We ran r2SCAN+rVV10 with HSE06 band edges on CdZnTe2(100) [zincblende (110)]/La2Zr2O7(110) and found that its VBO (CdZnTe2 relative to La2Zr2O7) is 2.43 eV and its CBO (CdZnTe2 relative to La2Zr2O7) is -1.59 eV.
We ran r2SCAN+rVV10 with HSE06 band edges on the Mg(OH)2/Sb2Te3 vdW heterojunction (remark: this method failed a lab check: barrier for holes) and found that its VBO (Sb2Te3 relative to Mg(OH)2) is 0.575 eV.
When C2/c Cu6Sn5(001) on Im-3m Nb(110) is calculated with r2SCAN+rVV10, the interfacial work of separation is 3.02 J m⁻², the shortest nearest-neighbor distance across the interface is 2.54 Å and the contact potential difference Φ(Cu6Sn5) − Φ(Nb) is -0.248 eV.
We ran r2SCAN+rVV10 on In2Si2O7(110) with an Ag(100) overlayer (remark: this method failed a lab check: work of separation) and found that its interfacial work of separation is 1.01 J m⁻².
We ran r2SCAN+rVV10 with HSE06 band edges on P63/mmc AuSn(0001) on P63/m Sr3GaN3(0001) (remark: this method failed a lab check: a barrier's change between two metals on one substrate) and found that its φBn is -0.263 eV and its φBp is 1.68 eV.
We ran r2SCAN+rVV10 with HSE06 band edges on Ba2MgWO6(100)/tetragonal BaTiO3(100) and found that its VBO (Ba2MgWO6 relative to BaTiO3) is -0.451 eV and its CBO (Ba2MgWO6 relative to BaTiO3) is 0.554 eV.
We ran r2SCAN+rVV10 with HSE06 band edges on SrTiN2(001)/cubic ZnS(100) and found that its VBO (SrTiN2 relative to ZnS) is 0.964 eV and its CBO (SrTiN2 relative to ZnS) is -0.523 eV.
When CdSnAs2(110) with a BeS(110) overlayer is calculated with r2SCAN+rVV10, the interfacial work of separation is 0.297 J m⁻², the shortest nearest-neighbor distance across the interface is 2.27 Å and the interfacial dipole is 0.0683 eV.
When Cu3Si (P6_3/mmc) is calculated with r2SCAN, the heat of formation is -0.05 eV/atom. In experiments on Cu3Si (phase not stated), the formation enthalpy is -13.6 kJ/mol.
When the interface of InGaP (12.5% In) with AlPSb (18.75% Sb), (110) orientation, at the in-plane lattice constant of AlAs0.125P0.875 is calculated with HSE06 + spin-orbit coupling, the CBO (AlP0.8125Sb0.1875 relative to In0.125Ga0.875P) is -0.694 eV, the VBO (In0.125Ga0.875P relative to AlP0.8125Sb0.1875) is -0.166 eV, the computed Eg(In0.125Ga0.875P) is 2.19 eV and the computed Eg(AlP0.8125Sb0.1875) is 1.33 eV.
We ran r2SCAN+rVV10 with HSE06 band edges on Pm-3m Pd3Sn(111) on Ibam SiSe2(100) (remark: this method failed a lab check: a barrier's change between two metals on one substrate) and found that its φBn is 0.505 eV and its φBp is 2.15 eV.
We ran r2SCAN+rVV10 with HSE06 band edges on F-43m HoNiSb(100) on Fd-3m Ge(100) (remark: 4f levels left out) and found that its VBO (HoNiSb relative to Ge) is -0.176 eV and its CBO (HoNiSb relative to Ge) is -0.433 eV.
When N4SiTa3 (Pm-3m) is calculated with r2SCAN, the bulk modulus is 295 GPa.
When Y2Ti2O7(110) with an InP(110) overlayer is calculated with r2SCAN+rVV10, the interfacial work of separation is 0.389 J m⁻², the shortest nearest-neighbor distance across the interface is 1.67 Å and the interfacial dipole is 1.44 eV.
When Ag2ZnSiO4(010) with an YZn(100) overlayer is calculated with r2SCAN+rVV10 (remark: this method failed a lab check: work of separation), the interfacial work of separation is 3.89 J m⁻².
When Sr2Ti2Sb2OF2 (I4/mmm) is calculated with r2SCAN, the maximum atomic magnetic moment μ_max is 0.54 μ_B, the μ_0M_s is 0.00 T, the magnitude of the spin polarization at the Fermi level is 0.00 % and the ferromagnetic stabilization energy relative to the lowest competing magnetic order is -30 meV per magnetic atom.